Computed values

r2SCAN on HSE06 geometries run on baddeleyite (ZrO₂), tellurium replacing oxygen (Te_O), charge -1, spin 1/2, on the O site with 3 Zr at a mean 2.09 Å, about C1 symmetry, nucleus: Te with 4 Zr at 2.60 to 2.93 Å and 5 O at 2.71 to 2.99 Å, part of the defect, 2.6 Å from the atom with the most spin (remark: the isotropic part lacks core polarization; in a test radical the isotropic part was over 25% off the all-electron value) finished: ¹²⁵Te isotropic hyperfine parameter a = 59.5 MHz, anisotropic ¹²⁵Te hyperfine constant b (A∥ = a + 2b) = 4.01 MHz
HSE06 run on zincite (ZnO), tellurium replacing oxygen (Te_O), charge +1, spin 1/2, about C1 symmetry, nucleus: Te with 4 Zn at 2.51 to 2.64 Å, part of the defect and with the most spin (remark: the isotropic part lacks core polarization; in a test radical the isotropic part was over 25% off the all-electron value) finished: ¹²⁵Te isotropic hyperfine parameter a = 379 MHz, anisotropic ¹²⁵Te hyperfine constant b (A∥ = a + 2b) = -768 MHz